Simulation summary

| formula | space group | theory | E_coh (DMC) [eV atom⁻¹] | experiment |
|---|---|---|---|---|
| ZnAl2Se4 | P-42c | diffusion Monte Carlo on cohesion (with LDA's fixed nodes) | 3.52 | - |
| C16TeS2 | P1 | diffusion Monte Carlo on cohesion (with LDA's fixed nodes) | 6.82 | - |
| MgSe | I-43m | diffusion Monte Carlo on cohesion (with LDA's fixed nodes) | 3.43 | MgSe (phase not stated): cohesive energy = 662 kJ/mol (heats of formation) |
| AlAsO4 | P3_121 | diffusion Monte Carlo on cohesion (with LDA's fixed nodes) | 5.23 | - |
| B2O3-I | - | diffusion Monte Carlo on cohesion (with LDA's fixed nodes) | 6.71 | cohesive energy = 6.4718 eV per atom (hexagonal, 0 K) |
| B2As | C2/m | diffusion Monte Carlo on cohesion (with LDA's fixed nodes) | 5.16 | - |
| LiB2C5N | Amm2 | diffusion Monte Carlo on cohesion (with LDA's fixed nodes) | 6.64 | - |
| LiAsF6 | R-3 | diffusion Monte Carlo on cohesion (with LDA's fixed nodes) | 3.86 | - |